First-principles data

an O vacancy near the SiO₂/Si₀.₅Ge₀.₅(001) interface, Si₀.₅Ge₀.₅ coherently strained to Si (0.7 Å into the amorphous SiO2 from interface 2, at a site bonded to 2 Si) was studied in TASK (remark: one site in one model; one charge is only metastable; includes a wider rearrangement of the stack; the carrier is trapped on other atoms nearby; the same calculation in HSE06 missed its lab check), where its 0/-1 CTL relative to the Si₀.₅Ge₀.₅ VBM equals 2.41 eV.